Simulation summary

With r²SCAN, we obtain for Sc3Se4 [Cmmm] a DOS at E_F of 0.29 per eV per atom.

With r²SCAN, we obtain for WMnRhIr [Pmmm] an interband imaginary permittivity ε″ at 0.5 eV of 38, an interband imaginary permittivity ε″ at 0.75 eV of 37, an interband imaginary permittivity ε″ at 1 eV of 33, an interband imaginary permittivity ε″ at 1.25 eV of 28, an interband imaginary permittivity ε″ at 1.5 eV of 29 and an interband imaginary permittivity ε″ at 2 eV of 44.

Calculations on K2Na3InO4 [Pnnm] with r²SCAN yield a distance to the convex hull of 0.0 meV/atom, a cohesive energy of 3.42 eV atom⁻¹ and a volumetric mass density of 3.28 g/cm3.

Calculations on CaRh4Sn6 [I-42m] with r²SCAN yield a bulk modulus B_0 of 115 GPa.